Crystal; Symmetry; System; Theory; Remark; Result
clean GaN(10-10) slab; -; Hf atom (bonded to 4 Cl, and to 2 N of the surface) of intact adsorbed HfCl4, coverage 1.01 per nm²; HSE06 ΔSCF on r2SCAN+rVV10 geometries; "not checked against measurements; less sure, as electrons probably drifted into a level that the hole pulls down; less sure for a transition metal in a compound"; core-level Hf 4f7/2 binding-energy shift (relative to Hf bonded to 4 Cl in gaseous HfCl4) -1.99 eV
amorphous InZnO_x (In/Zn = 1/2); -; "Zn atom (bonded to 4 O; 2.54 Å from the defect) at interstitial H (charge -1; as a hydroxyl; nearest metals Zn at 2.5 Å, Zn at 2.7 Å, In at 2.8 Å, Zn at 2.8 Å and In at 3.1 Å)"; r2SCAN meta-GGA; "not checked against measurements; a learned potential made the glass; it may ionize in a larger cell; metals trap two of the electrons, and in HSE06 such forms are almost never as stable as charge +1; includes a lasting rearrangement of the glass; without the cell's charged background, about 0.2 eV higher per unit of positive charge; with the core hole its sign may differ"; "initial-state Zn 1s binding-energy shift (relative to its element's mean in the defect-free film) -0.01 eV; initial-state Zn 1s binding-energy shift (relative to the same atom without the defect) -0.03 eV"
amorphous Ga2O3; -; "Ga atom (bonded to 4 O; 2.72 Å from the defect) at an O vacancy (charge +2; the missing O was bonded to 3 Ga; nearest metals Ga at 1.6 Å, Ga at 2.5 Å, Ga at 2.7 Å, Ga at 3.2 Å and Ga at 3.3 Å)"; r2SCAN meta-GGA; "such values missed their lab check; a learned potential made the glass"; "quadrupole coupling C_Q of ⁷¹Ga 7.2 MHz; field-gradient asymmetry η 0.84"
ZB InP; -; P_In–P_In, charge +2, Cs symmetry, local vibrational mode: the 9th highest of 12 found about its light atoms, in a phonon gap; r2SCAN meta-GGA; "the defect has a further local mode, which wasn't calculated; further local modes may be missing; may depend on the cell's size and k-points"; "share of the mode's kinetic energy (on the defect's P with the longer distance to its nearest P) 0.21; share of the mode's kinetic energy (on a P 2.23 Å from the defect's P) 0.15; share of the mode's kinetic energy (on a P 2.25 Å from the defect's P, the higher in share of 2 such) 0.12; share of the mode's kinetic energy (on a P 2.25 Å from the defect's P, the lower in share of 2 such) 0.10; share of the mode's kinetic energy (on the defect's P with the shorter distance to its nearest P) 0.07; share of the mode's kinetic energy (on a nearby In) 0.06"
In-Ga-Zn oxide (amorphous, 3:2:1 metal atomic ratio); -; "O atom (neighbours Ga at 1.93 Å (which has 4 O), Zn at 1.97 Å (4 O), Ga at 2.00 Å (4 O), In at 2.21 Å (5 O); 2.47 Å from the defect) at an O vacancy (charge +2; the missing O was bonded to 2 In, 1 Ga and 1 Zn; nearest metals Ga at 2.0 Å, In at 2.1 Å, Zn at 2.2 Å, In at 2.2 Å and In at 3.4 Å), 1 eV broadening, energy scale calibrated to ZnO's measured peak"; r2SCAN with half a core hole; "not checked against measurements; a learned potential made the glass"; peak cross-section of the O K-edge absorption (the only peak) 1.53 Mb
a Ge vacancy near the interface of SiO2 on Si0.5Ge0.5(001) strained to Si; -; 6.4 Å into the Si0.5Ge0.5 from interface 1, at a site bonded to 2 Ge + 2 Si; r2SCAN meta-GGA; "one site in one model; a nearby site is lower; a lower state of another sort isn't counted; the same calculation in HSE06 missed its lab check"; transition level above valence band of Si0.5Ge0.5 (-1/-2) 0.32 eV
CuAl2; I4/mcm; Sb_Cu; PBEsol on r2SCAN geometries; not checked against measurements; solution energy (against bulk Sb and bulk Cu) 2.23 eV
amorphous InGaO_x (In/Ga = 1/2); -; "H atom (neighbours Ga at 1.66 Å (which has 4 O), In at 2.10 Å (6 O); nearest O at 2.53 and 2.60 Å) at an O vacancy holding one H (charge 0; as H on metal; the missing O was bonded to 2 In and 2 Ga; nearest metals Ga at 1.7 Å, Ga at 2.3 Å, In at 2.4 Å, In at 2.6 Å and Ga at 3.6 Å)"; r2SCAN meta-GGA; "not checked against measurements; a learned potential made the glass; it may ionize in a larger cell; this form is never the stable one in HSE06"; "isotropic ¹H hyperfine coupling 9.9 MHz; principal ¹H hyperfine value (smallest in size) 9.1 MHz; principal ¹H hyperfine value (middle in size) 9.3 MHz; principal ¹H hyperfine value (largest in size) 11.2 MHz"
gaseous Ni(CO)3(PMe3); -; name: tricarbonyl(trimethylphosphine)nickel; r2SCAN-D4//ωB97X-D3(BJ); "not checked against measurements; the ion is at best metastable"; anion vertical detachment energy (the anion is in loosely held pieces) 1.64 eV
Zn2SnO4 (P4122) doped to 3.1×10²¹ cm⁻³ with Ta on the Sn sublattice (25% of sites); -; periodic array of neutral dopants, at the undoped r2SCAN lattice, no spin-orbit coupling; r2SCAN meta-GGA; "not checked against measurements; the Fermi level is uncertain"; Fermi level above the conduction band edge 1.689 eV
first-order saddle point for SiH3N(CH3)2 + CH3CH2OH -> SiH2(N(CH3)2)(OCH2CH3) + H2 in the gas phase (protolysis step); -; singlet path; ωB97X-D3(BJ); -; "magnitude of the imaginary frequency 1179 cm-1; Si-H distance (additional bond between the two reactants) 1.91 Å; Si-H Mayer bond order (additional bond between the two reactants) 0.15; total Hirshfeld charge on the first reactant's atoms -0.12 e"
unmodified TiN (100) surface; -; ordered monolayer of the carboxylic acid C12H22O2 (R-COOH → RCOO* + ½ H2, R = undec-10-enyl), 3.74 molecules per nm², 1 per cell; rev-vdW-DF2; not checked against measurements; "reaction energy per molecule (from the uncoated surface and the gas, negative if favourable) -3.11 eV; reaction energy per area (from the uncoated surface and the gas, negative if favourable) -11.6 eV/nm²; work function of the uncoated surface 3.20 eV"
HfZrO4; Pc; Sc_Hf–V_O, on the O site with 2 Hf + 2 Zr neighbours at a mean 2.19 Å, net spin 0 μB at charge -1 and 1 μB at charge -2; HISS; "the pair isn't bound at some charges; the host also self-traps holes; such values missed their lab check"; emission width at 0 K (hole capture at charge -2) 0.51 eV
decomposition of surface-bound CH3C(O)CHC(CH2)O to surface-bound CH2C(O)CHC(CH2)O and hydrogen adatom on Ir(100); -; -; optB88-vdW//rev-vdW-DF2; the same calculation in rev-vdW-DF2 missed its lab check; activation barrier from the adsorbed reactant 0.65 eV
Si(100)-(2×1), with one H on each dimer atom; -; etch step (*Si)2(*SiH)Si• + Br2(g) → (*Si)2(*SiH)SiBr + Br(g) (the dangling bond taking Br from Br2), 1.18 nm² cell; RPBE//r2SCAN+rVV10; not checked against measurements; desorption energy of the gaseous product 0.24 eV
hydroxylated (101) face of α-cristobalite SiO2 with 4.9 OH nm⁻² present as single silanols; -; band of the Mo-H stretch of MoH bonded to two N and O (one mode per cell) at the reacting site after the step O-Mo(NMe2)3* → O-MoH(NMe2)2* + MeN=CH2 (earlier: Mo(NMe2)4 binds at O-H and loses NMe2 as HNMe2), 1.6 nm² cell; DFT (PBEsol); "not checked against measurements; the product may have lower forms"; infrared intensity (per cell, field normal to the surface) 31 km/mol